Simulation summary

compound  system  method  remark  kinetic energy of Br along the surface normal at t = 17.1 fs [eV]  kinetic energy of Br along the surface normal at t = 37.1 fs [eV]  kinetic energy of Br along the surface normal at t = 60.4 fs [eV]  kinetic energy of Br along the surface normal at t = 82.91 fs [eV]  kinetic energy of Br along the surface normal at t = 114.22 fs [eV]  kinetic energy of Br along the surface normal at t = 149.69 fs [eV]
initially adsorbate-free Mo(110) slab with Br added at an areal density of 7.2 nm⁻²  recoil ejection of Br from the surface, 3.983 eV primary knock-on atom Br in the topmost position, 3 Br–Mo bonds to the slab, directed along the normal toward vacuum, 0.84 nm² cell, 0 K, one simulation  r2SCAN molecular dynamics  the fragment may still share charge with the slab where its flight was stopped  3.40  2.54  1.83  1.39  1.01  0.79